Calculated properties

Fe6TlSn (P4/mmm, #123) (opposite spins on successive (100) layers) was studied in PBEsol, where its net spin moment equals 0.13 μ_B/atom.
Within r²SCAN, Hf2CrMn3 (R-3m, #166) ((10-10) in-plane biaxial strain of +2.4%, no out-of-plane cell relaxation) (remark: doubtful) is found to have a net spin moment of 0.54 μ_B/atom.